Simulation summary

Within r²SCAN, an In atom (bonded to 6 O; 3.65 Å from the defect) at an O vacancy with one H 3.4 Å away (charge -1; as H on metal; the missing O was bonded to 3 In and 1 Zn; the metals nearest to the vacant site are Ga at 1.6 Å, In at 1.7 Å, In at 2.4 Å, Zn at 3.0 Å and In at 3.6 Å) in amorphous oxide with a metal composition of In:Ga:Zn = 2:1:1 (remark: not checked against measurements; a learned potential made the glass; metals trap two of the electrons, and in HSE06 such forms are almost never as stable as charge +1; without the cell's charged background, about 0.2 eV higher per unit of positive charge; with the core hole its sign may differ) is found to have an initial-state In 1s core-level shift (CLS) from the mean In binding energy in the defect-free film of 0.51 eV and an In 1s BE shift (initial state only, same atom, defective minus pristine) of 0.17 eV.
An In atom (bonded to 5 O; 3.90 Å from the defect) at an O vacancy holding two H (charge 0; as one H on metal and a hydroxyl; the missing O was bonded to 2 In and 1 Ga; nearest metals Ga at 1.9 Å, In at 2.3 Å, In at 2.5 Å, Zn at 3.2 Å and Zn at 3.8 Å) in amorphous oxide with a metal composition of In:Ga:Zn = 5:1:6 was studied in r²SCAN (remark: not checked against measurements; a learned potential made the glass; it may ionize in a larger cell; with the core hole its sign may differ), where its initial-state In 1s core-level shift (CLS) from the mean In binding energy in the defect-free film equals 0.26 eV and its In 1s BE shift (initial state only, same atom, defective minus pristine) equals -0.04 eV.
An In atom (bonded to 6 O; 3.94 Å from the defect) at an O vacancy holding one H (charge +1; as H on metal; the missing O was bonded to 3 In and 1 Zn; nearest metals In at 2.1 Å, In at 2.2 Å, In at 2.5 Å, Zn at 2.7 Å and In at 3.6 Å) in a-In-Zn-O (cation ratio In:Zn = 2:1) was studied in r²SCAN (remark: not checked against measurements; a learned potential made the glass; includes a lasting rearrangement of the glass; without the cell's charged background, about 0.2 eV higher per unit of positive charge; with the core hole its sign may differ), where its initial-state In 1s core-level shift (CLS) from the mean In binding energy in the defect-free film equals 0.10 eV and its In 1s BE shift (initial state only, same atom, defective minus pristine) equals -0.12 eV.
Within r²SCAN, an In atom (with a share of the trapped electrons; neighbours O at 2.08, 2.09 and 2.10 Å; nearest metal Zn at 2.60 Å; 1.22 Å from the defect) at an O vacancy (charge 0; the missing O was bonded to 1 In and 2 Zn; nearest metals In at 1.2 Å, Zn at 1.8 Å, Zn at 1.8 Å, In at 3.4 Å and Zn at 3.5 Å) in a-In-Zn-O (cation ratio In:Zn = 1:1) (remark: not checked against measurements; a learned potential made the glass; with the core hole its sign may differ) is found to have an initial-state In 1s core-level shift (CLS) from the mean In binding energy in the defect-free film of 0.13 eV and an In 1s BE shift (initial state only, same atom, defective minus pristine) of 0.28 eV.
An In atom (bonded to 6 O; 3.97 Å from the defect) at interstitial H (charge -1; as a hydroxyl; nearest metals In at 2.5 Å, In at 2.7 Å, In at 2.8 Å, Ga at 2.8 Å and Ga at 2.9 Å) in amorphous oxide with a metal composition of In:Ga:Zn = 10:1:1 was studied in r²SCAN (remark: not checked against measurements; a learned potential made the glass; it may ionize in a larger cell; metals trap two of the electrons, and in HSE06 such forms are almost never as stable as charge +1; without the cell's charged background, about 0.2 eV higher per unit of positive charge; with the core hole its sign may differ), where its initial-state In 1s core-level shift (CLS) from the mean In binding energy in the defect-free film equals 0.10 eV and its In 1s BE shift (initial state only, same atom, defective minus pristine) equals -0.10 eV.
An In atom (bonded to 6 O; 3.93 Å from the defect) at an O vacancy with one H 2.1 Å away (charge -1; as H on metal; the missing O was bonded to 1 Ga and 3 Zn; the metals nearest to the vacant site are Ga at 1.5 Å, Zn at 1.7 Å, Zn at 1.8 Å, Zn at 2.0 Å and Zn at 3.3 Å) in amorphous oxide with a metal composition of In:Ga:Zn = 1:1:2 was studied in r²SCAN (remark: not checked against measurements; a learned potential made the glass; it may ionize in a larger cell; metals trap two of the electrons, and in HSE06 such forms are almost never as stable as charge +1; without the cell's charged background, about 0.2 eV higher per unit of positive charge; with the core hole its sign may differ), where its initial-state In 1s core-level shift (CLS) from the mean In binding energy in the defect-free film equals -0.04 eV and its In 1s BE shift (initial state only, same atom, defective minus pristine) equals -0.06 eV.
Within r²SCAN, an In atom (bonded to 5 O; 3.44 Å from the defect) at interstitial H (charge +1; as a hydroxyl; nearest metals In at 2.5 Å, In at 2.5 Å, In at 2.8 Å, In at 3.0 Å and In at 3.3 Å) in amorphous oxide with a metal composition of In:Ga:Zn = 4:1:1 (remark: not checked against measurements; a learned potential made the glass; without the cell's charged background, about 0.2 eV higher per unit of positive charge; with the core hole its sign may differ) is found to have an initial-state In 1s core-level shift (CLS) from the mean In binding energy in the defect-free film of -0.07 eV and an In 1s BE shift (initial state only, same atom, defective minus pristine) of 0.05 eV.
Within r²SCAN, an In atom (bonded to 6 O; 3.81 Å from the defect) at interstitial H (charge +1; as a hydroxyl; nearest metals In at 2.5 Å, Ga at 2.5 Å, In at 2.6 Å, In at 2.7 Å and Zn at 2.8 Å) in amorphous oxide with a metal composition of In:Ga:Zn = 3:1:2 (remark: not checked against measurements; a learned potential made the glass; without the cell's charged background, about 0.2 eV higher per unit of positive charge; with the core hole its sign may differ) is found to have an initial-state In 1s core-level shift (CLS) from the mean In binding energy in the defect-free film of 0.26 eV and an In 1s BE shift (initial state only, same atom, defective minus pristine) of -0.04 eV.
An In atom (bonded to 5 O and 1 H; to 6 O without the defect; 2.27 Å from the defect) at an O vacancy holding one H (charge -1; as H on metal; the missing O was bonded to 2 In and 2 Ga; nearest metals Ga at 1.8 Å, In at 2.4 Å, Ga at 2.5 Å, In at 3.1 Å and In at 3.3 Å) in amorphous oxide with a metal composition of In:Ga:Zn = 2:3:1 was studied in r²SCAN (remark: not checked against measurements; a learned potential made the glass; it may ionize in a larger cell; metals trap two of the electrons, and in HSE06 such forms are almost never as stable as charge +1; without the cell's charged background, about 0.2 eV higher per unit of positive charge; with the core hole its sign may differ), where its initial-state In 1s core-level shift (CLS) from the mean In binding energy in the defect-free film equals 0.30 eV and its In 1s BE shift (initial state only, same atom, defective minus pristine) equals 0.54 eV.
An In atom (with a share of the trapped electrons; neighbours O at 2.14, 2.20, 2.20 and 2.25 Å; nearest metal In at 3.13 Å; 1.84 Å from the defect) at an O vacancy (charge 0; the missing O was bonded to 4 In; nearest metals In at 1.8 Å, In at 1.9 Å, In at 2.4 Å, In at 2.5 Å and Ga at 3.5 Å) in a-In-Ga-O (cation ratio In:Ga = 2:1) was studied in r²SCAN (remark: not checked against measurements; a learned potential made the glass; with the core hole its sign may differ), where its initial-state In 1s core-level shift (CLS) from the mean In binding energy in the defect-free film equals 0.21 eV and its In 1s BE shift (initial state only, same atom, defective minus pristine) equals 0.18 eV.
Within r²SCAN, an In atom (with a share of the trapped electrons; neighbours O at 2.13, 2.14 and 2.15 Å; nearest metal Zn at 2.50 Å; 3.14 Å from the defect) at interstitial H (charge -1; as a hydroxyl; nearest metals Zn at 2.5 Å, Zn at 2.6 Å, Zn at 2.6 Å, Zn at 2.7 Å and In at 2.7 Å) in a-In-Zn-O (cation ratio In:Zn = 1:5) (remark: not checked against measurements; a learned potential made the glass; it may ionize in a larger cell; metals trap two of the electrons, and in HSE06 such forms are almost never as stable as charge +1; includes a lasting rearrangement of the glass; without the cell's charged background, about 0.2 eV higher per unit of positive charge; with the core hole its sign may differ) is found to have an initial-state In 1s core-level shift (CLS) from the mean In binding energy in the defect-free film of 0.17 eV and an In 1s BE shift (initial state only, same atom, defective minus pristine) of -0.14 eV.
Within r²SCAN, an In atom (bonded to 6 O; 3.83 Å from the defect) at an O vacancy with one H 4.0 Å away (charge -1; as H on metal; the missing O was bonded to 2 In and 1 Ga; the metals nearest to the vacant site are Zn at 1.7 Å, In at 2.0 Å, In at 2.5 Å, Zn at 3.0 Å and Ga at 3.5 Å) in amorphous InGaZnO$_{4}$ generated with a cooling rate of 270 K/ps (remark: not checked against measurements; a learned potential made the glass; it may ionize in a larger cell; metals trap two of the electrons, and in HSE06 such forms are almost never as stable as charge +1; without the cell's charged background, about 0.2 eV higher per unit of positive charge; with the core hole its sign may differ) is found to have an initial-state In 1s core-level shift (CLS) from the mean In binding energy in the defect-free film of -0.19 eV and an In 1s BE shift (initial state only, same atom, defective minus pristine) of -0.11 eV.
Within r²SCAN, an In atom (bonded to 4 O; 3.26 Å from the defect) at an O vacancy with one H 2.6 Å away (charge -1; as H on metal; the missing O was bonded to 2 In and 1 Ga; the metals nearest to the vacant site are Ga at 1.6 Å, In at 1.9 Å, In at 2.0 Å, Ga at 3.6 Å and In at 3.7 Å) in amorphous In-Ga oxide (In:Ga = 1:1) (remark: not checked against measurements; a learned potential made the glass; metals trap two of the electrons, and in HSE06 such forms are almost never as stable as charge +1; without the cell's charged background, about 0.2 eV higher per unit of positive charge; with the core hole its sign may differ) is found to have an initial-state In 1s core-level shift (CLS) from the mean In binding energy in the defect-free film of -0.06 eV and an In 1s BE shift (initial state only, same atom, defective minus pristine) of -0.04 eV.
Within r²SCAN, an In atom (bonded to 6 O; 3.37 Å from the defect) at interstitial H (charge +1; as a hydroxyl; nearest metals Zn at 2.2 Å, Zn at 2.3 Å, Zn at 2.5 Å, Zn at 2.7 Å and Zn at 2.7 Å) in a-In-Zn-O (cation ratio In:Zn = 1:3) (remark: not checked against measurements; a learned potential made the glass; without the cell's charged background, about 0.2 eV higher per unit of positive charge; with the core hole its sign may differ) is found to have an initial-state In 1s core-level shift (CLS) from the mean In binding energy in the defect-free film of 0.04 eV and an In 1s BE shift (initial state only, same atom, defective minus pristine) of 0.04 eV.
Within r²SCAN, an In atom (bonded to 5 O; 2.98 Å from the defect) at an O vacancy holding one H (charge -1; as H on metal; the missing O was bonded to 5 Zn; nearest metals Zn at 1.8 Å, Zn at 1.9 Å, Zn at 2.1 Å, Zn at 2.2 Å and Zn at 2.3 Å) in a-In-Zn-O (cation ratio In:Zn = 1:2) (remark: not checked against measurements; a learned potential made the glass; it may ionize in a larger cell; metals trap two of the electrons, and in HSE06 such forms are almost never as stable as charge +1; without the cell's charged background, about 0.2 eV higher per unit of positive charge; with the core hole its sign may differ) is found to have an initial-state In 1s core-level shift (CLS) from the mean In binding energy in the defect-free film of 0.27 eV and an In 1s BE shift (initial state only, same atom, defective minus pristine) of 0.04 eV.
Within r²SCAN, an In atom (neighbours O at 2.04, 2.11, 2.22 and 2.23 Å; H at 1.84 Å; nearest metal In at 3.14 Å; 1.84 Å from the defect) at an O vacancy with one H 2.5 Å away (charge -1; as H on metal; the missing O was bonded to 2 In, 1 Ga and 1 Zn; the metals nearest to the vacant site are In at 1.8 Å, In at 1.9 Å, In at 2.7 Å, In at 3.3 Å and Ga at 3.6 Å) in amorphous oxide with a metal composition of In:Ga:Zn = 5:1:3 (remark: not checked against measurements; a learned potential made the glass; it may ionize in a larger cell; metals trap two of the electrons, and in HSE06 such forms are almost never as stable as charge +1; without the cell's charged background, about 0.2 eV higher per unit of positive charge; with the core hole its sign may differ) is found to have an initial-state In 1s core-level shift (CLS) from the mean In binding energy in the defect-free film of 0.17 eV and an In 1s BE shift (initial state only, same atom, defective minus pristine) of 0.31 eV.
An In atom (bonded to 5 O; 2.85 Å from the defect) at an O vacancy (charge 0; the missing O was bonded to 1 In and 2 Ga; nearest metals Ga at 1.6 Å, Ga at 1.6 Å, In at 2.9 Å, Ga at 3.1 Å and Zn at 3.1 Å) in amorphous oxide with a metal composition of In:Ga:Zn = 1:2:1 was studied in r²SCAN (remark: not checked against measurements; a learned potential made the glass; with the core hole its sign may differ), where its initial-state In 1s core-level shift (CLS) from the mean In binding energy in the defect-free film equals -0.34 eV and its In 1s BE shift (initial state only, same atom, defective minus pristine) equals -0.02 eV.
An In atom (bonded to 6 O; 3.71 Å from the defect) at interstitial H (charge -1; as a hydroxyl; nearest metals Zn at 2.5 Å, In at 2.7 Å, In at 2.9 Å, In at 2.9 Å and In at 3.1 Å) in a-In-Zn-O (cation ratio In:Zn = 5:1) was studied in r²SCAN (remark: not checked against measurements; a learned potential made the glass; it may ionize in a larger cell; metals trap two of the electrons, and in HSE06 such forms are almost never as stable as charge +1; includes a lasting rearrangement of the glass; without the cell's charged background, about 0.2 eV higher per unit of positive charge; with the core hole its sign may differ), where its initial-state In 1s core-level shift (CLS) from the mean In binding energy in the defect-free film equals 0.03 eV and its In 1s BE shift (initial state only, same atom, defective minus pristine) equals -0.03 eV.
An In atom (with a share of the trapped electrons; neighbours O at 2.17, 2.31, 2.37 and 2.47 Å; nearest metal Zn at 3.21 Å; 1.79 Å from the defect) at an O vacancy with one H 2.6 Å away (charge -1; as H on metal; the missing O was bonded to 3 In and 1 Zn; the metals nearest to the vacant site are In at 1.8 Å, Zn at 2.3 Å, In at 2.3 Å, In at 2.6 Å and Zn at 2.8 Å) in amorphous In-Ga-Zn oxide (In:Ga:Zn = 2:1:3) was studied in r²SCAN (remark: not checked against measurements; a learned potential made the glass; it may ionize in a larger cell; metals trap two of the electrons, and in HSE06 such forms are almost never as stable as charge +1; without the cell's charged background, about 0.2 eV higher per unit of positive charge; with the core hole its sign may differ), where its initial-state In 1s core-level shift (CLS) from the mean In binding energy in the defect-free film equals 0.21 eV and its In 1s BE shift (initial state only, same atom, defective minus pristine) equals -0.03 eV.
An In atom (bonded to 5 O; to 6 O without the defect; 2.72 Å from the defect) at an O vacancy (charge 0; the missing O was bonded to 2 In, 1 Ga and 1 Zn; nearest metals Zn at 1.5 Å, Ga at 1.6 Å, In at 2.7 Å, In at 2.7 Å and Zn at 3.2 Å) in amorphous oxide with a metal composition of In:Ga:Zn = 2:1:2 was studied in r²SCAN (remark: not checked against measurements; a learned potential made the glass; with the core hole its sign may differ), where its initial-state In 1s core-level shift (CLS) from the mean In binding energy in the defect-free film equals -0.11 eV and its In 1s BE shift (initial state only, same atom, defective minus pristine) equals 0.16 eV.
An In atom (with a share of the trapped electrons; neighbours O at 2.18, 2.19 and 2.36 Å; nearest metal Zn at 3.01 Å; 2.35 Å from the defect) at an O vacancy holding one H (charge -1; as H on metal; the missing O was bonded to 4 In; nearest metals In at 1.9 Å, In at 2.1 Å, In at 2.4 Å, In at 2.9 Å and Ga at 3.5 Å) in amorphous oxide with a metal composition of In:Ga:Zn = 3:2:1 was studied in r²SCAN (remark: not checked against measurements; a learned potential made the glass; it may ionize in a larger cell; metals trap two of the electrons, and in HSE06 such forms are almost never as stable as charge +1; without the cell's charged background, about 0.2 eV higher per unit of positive charge; with the core hole its sign may differ), where its initial-state In 1s core-level shift (CLS) from the mean In binding energy in the defect-free film equals -0.14 eV and its In 1s BE shift (initial state only, same atom, defective minus pristine) equals -0.24 eV.
Within r²SCAN, an In atom (bonded to 5 O; to 6 O without the defect; 2.45 Å from the defect) at an O vacancy holding one H (charge -1; as H on metal; the missing O was bonded to 3 In and 1 Ga; nearest metals Ga at 1.7 Å, In at 1.9 Å, In at 2.4 Å, In at 2.5 Å and In at 3.6 Å) in a-In-Ga-O (cation ratio In:Ga = 3:1) (remark: not checked against measurements; a learned potential made the glass; it may ionize in a larger cell; metals trap two of the electrons, and in HSE06 such forms are almost never as stable as charge +1; without the cell's charged background, about 0.2 eV higher per unit of positive charge; with the core hole its sign may differ) is found to have an initial-state In 1s core-level shift (CLS) from the mean In binding energy in the defect-free film of -0.25 eV and an In 1s BE shift (initial state only, same atom, defective minus pristine) of 0.14 eV.
An In atom (bonded to 5 O; 3.57 Å from the defect) at an O vacancy holding one H (charge -1; as H on metal; the missing O was bonded to 3 In and 1 Zn; nearest metals In at 2.1 Å, Zn at 2.3 Å, In at 2.4 Å, In at 2.4 Å and In at 3.1 Å) in amorphous oxide with a metal composition of In:Ga:Zn = 1:3:6 was studied in r²SCAN (remark: not checked against measurements; a learned potential made the glass; it may ionize in a larger cell; metals trap two of the electrons, and in HSE06 such forms are almost never as stable as charge +1; without the cell's charged background, about 0.2 eV higher per unit of positive charge; with the core hole its sign may differ), where its initial-state In 1s core-level shift (CLS) from the mean In binding energy in the defect-free film equals -0.23 eV and its In 1s BE shift (initial state only, same atom, defective minus pristine) equals -0.12 eV.
Within r²SCAN, an In atom (bonded to 6 O; 2.68 Å from the defect) at an O vacancy holding two H (charge +2; as one H on metal and a hydroxyl; the missing O was bonded to 4 In; nearest metals In at 2.1 Å, In at 2.5 Å, In at 2.6 Å, In at 3.1 Å and In at 3.7 Å) in amorphous oxide with a metal composition of In:Ga:Zn = 3:1:1 (remark: not checked against measurements; a learned potential made the glass; without the cell's charged background, about 0.2 eV higher per unit of positive charge; with the core hole its sign may differ) is found to have an initial-state In 1s core-level shift (CLS) from the mean In binding energy in the defect-free film of 0.31 eV and an In 1s BE shift (initial state only, same atom, defective minus pristine) of 0.16 eV.